Computed values

Crystal & System & Theory & Remark & Bond length O-C [Å] & Bond length O-Si (to the surface) [Å] & Hydrogen-bond length from H to its acceptor (accepted from O) [Å] & Height above the adsorbate-free surface's top heavy atom [Å] \\
\hline
dried non-crystalline SiO2 with strained, surface-exposed Si and free OH at an areal density of 1.4 nm⁻² & O atom (in C3H7O; bonded to C, and to Si of the surface; accepting an H bond from O) of reacted iPrOH (split into C3H7O (on Si) and H (on O)), areal coverage of 0.69 per square nanometer & r2SCAN+rVV10 & one small patch, and a learned potential made the glass; the surface is metastable, as it has a lower form; other products may be lower & 1.46 & 1.62 & 1.82 & -0.1 \\